Computed values

amorphous SiO2 with 4.1 OH/nm², band of the Si-O stretch of OH bonded to Si (mixed with the motion of the slab's own bonds; the higher in wavenumber of 2 such; 2 modes per cell) at the reacting site after the step O-H* + SiMe3(NMe2) → O-SiMe2(NMe2)* + CH4, supercell cross-section 1.5 nm² by rev-vdW-DF2 (remark: not checked against measurements; one small patch, and a learned potential made the glass; the product may have lower forms) -> integrated IR absorption intensity per cell, polarised along the surface normal 110 km/mol
Si(001)-2×1 surface without adsorbates, band of the twist of SiH2 bonded to Cl and Si (one mode per cell) at the reacting site after the step SiH3Cl(g) → SiH2Cl* + H* (at the two atoms of one dimer (bare Si and bare Si)), supercell cross-section 2.4 nm² by rev-vdW-DF2 (remark: not checked against measurements; the product may have lower forms) -> integrated IR absorption intensity per cell, polarised along the surface normal 0.7 km/mol
β-phase Si3N4 (0001) surface with areal densities of 6.0 OH/nm² and 6.0 NH/nm², band of the Si-O stretch of OH bonded to Si (mixed with the antisymmetric Si-N stretch of NH bonded to two Si; motion of the slab's own bonds; 15 modes per cell), supercell cross-section 1.5 nm² by PBEsol (remark: not checked against measurements) -> integrated IR absorption intensity per cell, polarised along the surface normal 270 km/mol